DFT results

We ran r2SCAN meta-GGA on Fe$_{5}$Co$_{3}$ (Im$\bar{3}$m) and found that its ΔE$_{f}$ is -0.18 eV per atom.